Q: What does r2SCAN+U give for triclinic CaLa2CoO6 (No. 2)?
A: The Nv at 300 K is 2e+20 cm⁻³, the energy separation to the next valence band of the same spin is 0.03 eV and the splitting between the highest spin-up and highest spin-down valence states is 0.09 eV.

Task: estimate the r2SCAN+U result for triclinic V4O5F7 (No. 1).
Answer: Nv at 300 K 1.6e+21 cm⁻³, energy separation to the next valence band of the same spin 0.22 eV and splitting between the highest spin-up and highest spin-down valence states 0.11 eV